First-principles data

## 1T-HfS2 (P-3m1), +3% uniaxial strain along [1-100]
rev-vdW-DF2 results
volume: 22.5 Å³/atom

## NaAlS$_{2}$ (No. 15)
r2SCAN meta-GGA results
volume: 22.0 Å³/atom

## Hf$_{4}$N$_{2}$AsTe (No. 187)
SevenNet-l3i5 (machine-learned potential) results
shear modulus (Hill average): 52.94 GPa
Young's modulus (Hill average): 142.7 GPa
elastic constant C11: 225.4 GPa
elastic constant C12: 107.6 GPa
elastic constant C13: 128.0 GPa
elastic constant C33: 230.9 GPa

## Sn$_{7}$Ge$_{6}$Si$_{3}$ (No. 6)
HSE06 hybrid DFT results
computed band gap: 0.00 eV

## HgCd$_{4}$STe$_{4}$ (No. 160)
DFT (PBEsol) results
bulk modulus: 44 GPa

## Pb$_{6}$SnS$_{7}$ (No. 166)
HISS results
computed smallest direct gap: 0.812 eV

## Hf2SnS4Se2 (Cm)
rVV10 results
volume: 24.4 Å³/atom

## GaAlP$_{2}$ (No. 156)
DFT-LDA results
volume: 20.1 Å³/atom

## Ti2V3C4 (C2/m), at 4 GPa
HSE06 hybrid DFT results
density of states within about 0.2 eV of the Fermi level: 0.296 states/eV per atom

## Cs$_{2}$ZnF$_{5}$ (No. 123), (001) plane strained biaxially by -2%
r2SCAN meta-GGA results
energy relative to the unstrained cell: 1.428 meV/atom
mean in-plane stress, positive in tension: -0.618 GPa

## TiZrGe2As2 (P4mm)
RPA@r2SCAN results
remark: doubtful: it includes the strain energy of another functional's geometry
formation energy: -0.66 eV/atom

## HfTaGa (No. 129)
r2SCAN meta-GGA results
lattice constant a: 3.865 Å
lattice constant c: 7.442 Å
density: 12.82 g/cm³
mean distance to the nearest neighbour: 2.774 Å
mean distance from Hf to its 9 nearest neighbours: 3.007 Å